DFT results

* HfO₄Zr [Pc], Mg_Hf–W_Hf complex, polar orthorhombic phase, Hf and Zr in alternate (001) planes, charge 0, atom: Mg with 7 O at 2.04 to 2.44 Å, part of the defect: HSE06 ΔSCF on r2SCAN geometries (remark: such values missed their lab check, which had only other elements; the frozen core may make Mg's shifts 10 to 20% too large) ΔEB(Mg 2p) relative to Mg_Hf (q = -2) 0.38 eV
* alpha-quartz O₂Si [P3₂21], Mg_Si–Zr_Si complex, charge -2, atom: Mg with 4 O at 1.87 to 1.92 Å, part of the defect: PBEsol ΔSCF on r2SCAN geometries (remark: such values missed their lab check, which had only other elements; the frozen core may make Mg's shifts 10 to 20% too large) ΔEB(Mg 2p) relative to Mg_Si (q = -2) 0.14 eV
* β-Ga2O3 [C2/m], Mg on Ga's site next to Sn on Ga's site, charge 0, on the Ga site with 6 O at 1.94 to 2.07 Å, atom: Mg with 6 O at 1.99 to 2.17 Å, part of the defect: HSE06 ΔSCF on r2SCAN geometries (remark: such values missed their lab check, which had only other elements; the frozen core may make Mg's shifts 10 to 20% too large) ΔEB(Mg 2p) relative to Mg_Ga (q = -1) 0.46 eV
* bixbyite In2O3 [Ia-3], Mg on In's site next to Ti on In's site, charge 0, on the In site with 6 O at 2.18 Å and the In site with 6 O at 2.13 to 2.23 Å, atom: Mg with 6 O at 2.10 to 2.35 Å, part of the defect: HSE06 ΔSCF on r2SCAN geometries (remark: such values missed their lab check, which had only other elements; the frozen core may make Mg's shifts 10 to 20% too large) ΔEB(Mg 2p) relative to Mg_In (q = -1) 0.53 eV
* MgO, Na_Mg–V_O complex, charge -1, atom: Mg with 5 O at 2.12 Å, 2.1 Å from the defect: r2SCAN ΔSCF (remark: such values missed their lab check, which had only other elements; the frozen core may make Mg's shifts 10 to 20% too large) Mg 2p core-electron binding energy shift (ΔCEBE) relative to the pristine lattice -0.84 eV, initial-state contribution to the Mg 2p core-level shift relative to the perfect crystal -0.42 eV, final-state relaxation contribution to the Mg 2p BE shift from the perfect-lattice value -0.42 eV
* rhombohedral LaAlO3 [R-3c], Mg on Al's site next to interstitial H, charge 0, atom: Mg with 1 H at 1.88 Å and 6 O at 1.91 to 2.10 Å, part of the defect: PBEsol ΔSCF on r2SCAN geometries (remark: such values missed their lab check, which had only other elements; the frozen core may make Mg's shifts 10 to 20% too large) ΔEB(Mg 2p) relative to Mg_Al (q = -1) 0.42 eV
* zinc-blende InP [F-43m], Mg on In's site next to Se on P's site, charge 0, atom: Mg with 3 P at 2.49 Å and 1 Se at 2.63 Å, part of the defect: r2SCAN ΔSCF (remark: such values missed their lab check, which had only other elements; one k-point can split like atoms by about 0.3 eV; the frozen core may make Mg's shifts 10 to 20% too large) ΔEB(Mg 2p) relative to Mg_In (q = -1) 0.60 eV, initial-state contribution to the Mg 2p core-level shift relative to substitutional Mg on the In site in charge state -1 0.56 eV, final-state contribution to the Mg 2p core-level shift relative to Mg on the In site in charge state -1 0.04 eV
* β-N₄Si₃, Mg_Si–Mg_Si complex, charge -2, atom: Mg with 4 N at 1.92 to 2.04 Å, part of the defect: r2SCAN ΔSCF (remark: such values missed their lab check, which had only other elements; the frozen core may make Mg's shifts 10 to 20% too large) ΔEB(Mg 2p) relative to Mg_Si (q = -2) 0.55 eV, initial-state contribution to the Mg 2p core-level shift relative to substitutional Mg on the Si site in charge state -2 0.56 eV, final-state contribution to the Mg 2p core-level shift relative to Mg on the Si site in charge state -2 -0.01 eV